Calculated properties

| formula | symmetry | system | theory | remark | initial-state Si 2p binding-energy shift from the perfect crystal (one atom 1.0 Å from the defect's centre) [eV] | initial-state Si 2p binding-energy shift from the perfect crystal (one atom 1.8 Å from the defect's centre) [eV] | initial-state Si 2p binding-energy shift from the perfect crystal (mean over 2 atoms 2.9 Å from the defect's centre) [eV] | initial-state Si 2p binding-energy shift from the perfect crystal (mean over 2 atoms 3.4 Å from the defect's centre) [eV] | initial-state Si 2p binding-energy shift from the perfect crystal (mean over 2 atoms 3.7 Å from the defect's centre) [eV] | initial-state Si 2p binding-energy shift from the perfect crystal (one atom 3.9 Å from the defect's centre) [eV] |
|---|---|---|---|---|---|---|---|---|---|---|
| diamond cubic Si | Fd-3m | Bi on Si's site next to interstitial N, charge 0 | DFT (r2SCAN) | such values missed their lab check; one k-point can split like atoms by about 0.3 eV; the frozen core may make Si's shifts 10 to 20% too large | 0.38 | -0.16 | -0.03 | -0.17 | 0.14 | 0.04 |